Computed values

Within transition-state theory on rev-vdW-DF2//r²SCAN+rVV10, the reaction O-H* + Ru(tmm)(CO)3 → O-Ru(CO)3(tmm·H)* (Ru(tmm)(CO)3 = tricarbonyl(trimethylenemethane)ruthenium) at a full inhibitor layer of butanethiol (bound by BuSH + OH* → C4H9S* + H2O; 5.2 per nm²), less one molecule per cell, on amorphous InGaZnO4 with 6.9 OH/nm² (1.16 nm² supercell, gas pressure 10 Pa) (remark: not checked against measurements; a higher saddle may lie on the way; from a constrained structure, not a true saddle; one patch of a glass that a learned potential made; the slab has a lower form; with estimated vibrations) is found to have a log10 of the forward rate constant from the adsorbed state (s⁻¹) at 250 °C of -16.8.
The reaction O-H* + HfCp(OMe)3 → O-Hf(OMe)3* + CpH (HfCp(OMe)3 = (cyclopentadienyl)trimethoxohafnium) on amorphous SiO2 with 4.1 OH/nm² (1.45 nm² periodic slab model) was studied in ωB97M-V//r²SCAN+rVV10 (remark: r2SCAN+rVV10 missed its lab check on barriers; one patch of a glass that a learned potential made; the adsorbed and transition states count from slightly different forms of the surface; the reference surface relaxed to a lower form; the slab has a lower form), where its ΔE‡ (from the adsorbed state) equals 1.15 eV.
A vacancy of Hf in HfO2 (Pca21) (net spin 0 μB at charge -2 and 1 μB at charge -3, in a metastable form at charge -3) was studied in hybrid DFT (HSE06) (remark: a lower electronic state was found; one charge is never the lowest (negative U); one vibration describes it poorly; such values missed their lab check), where its dimensionless Huang–Rhys coupling constant S for the defect relaxing in charge state -2 from its charge -3 geometry equals 34, its effective phonon frequency ħΩ for charge state -2 in the -2/-3 configuration coordinate diagram equals 84 meV and its effective phonon frequency ħΩ for charge state -3 in the -2/-3 configuration coordinate diagram equals 47 meV.